Formula	Space group	Functional	Formation energy per atom [eV atom⁻¹]
W3Cr	Cmmm	HSE	0.33